Simulation summary

compound; symmetry; theory; result; measured
SrCaHg2O4; R-3m; LDA; ρ 7.00 g/cm^3; -
Zr3AlC2 MAX phase; P63/mmc; GGA-PBE; "ρ 5.61 g/cm^3; decomposition energy ΔEd (compound minus competing phases) -9 meV/atom; cohesive energy of the solid 7.05 eV per atom; electronic DOS g(EF) 0.29 per eV per atom"; density 5.77 g/cm³ (theoretical density from lattice parameters)
GeOF2; P21/c; r2SCAN+rVV10; "ρ 4.98 g/cm^3; decomposition energy ΔEd (compound minus competing phases) -6 meV/atom; cohesive energy of the solid 4.49 eV per atom"; -
Os2AlB2; I4/mmm; GGA-PBE; "ρ 12.87 g/cm^3; cohesive energy of the solid 6.84 eV per atom; electronic DOS g(EF) 0.26 per eV per atom"; -